Q: What does PBEsol give for a neutral Cl vacancy in BrClTi (P4/nmm, no. 129) (24-atom cell)?
A: The calculated widest DOS gap near the Fermi level E_F is 0.470 eV and the calculated HOMO-LUMO gap is 0.470 eV.

Q: What does PBEsol give for Fe4Ni (C2/m, no. 12)?
A: The average DOS within approximately ±0.2 eV of the Fermi level is 1.121 states/eV per atom, the spin polarization around the Fermi energy is -16.89 % and the largest local spin magnetic moment μ_spin is 2.401 Bohr magnetons.

Q: What does RPBE give for a (001) film of CuAl5 (about 13 Å thick ({111} on the underlying cubic axes), with Mg for the outermost Al) (remark: doubtful)?
A: The average DOS within approximately ±0.2 eV of the Fermi level is 0.359 states/eV per atom.

Q: What does PBEsol give for LaPb2Zn3 (P6/mmm, no. 191) (remark: doubtful)?
A: The average DOS within approximately ±0.4 eV of the Fermi level is 0.524 states/eV per atom.

Task: estimate the r2SCAN result for tantalum hemicarbide (001) (Fd-3m, no. 227) (4.4 Å film).
Answer: work function 3.97 eV

Task: estimate the WC result for GeMnSn (P4/nmm, no. 129) (remark: not the ground state; doubtful: it includes the strain energy of another functional's geometry).
Answer: E_form 0.08 eV per atom

Task: estimate the PET-OMat-S+D3(BJ) (machine-learned potential) result for MoSSe5Te2W3 (Pm, no. 6).
Answer: E_form -0.50 eV per atom

Q: What does LAK give for Li2TaNbO6 (R3) (remark: doubtful: it includes the strain energy of another functional's geometry)?
A: The energy of mixing ΔE_mix (reference states: LiTaO3 and LiNbO3, both in space group R3c) is 2.364 meV atom⁻¹.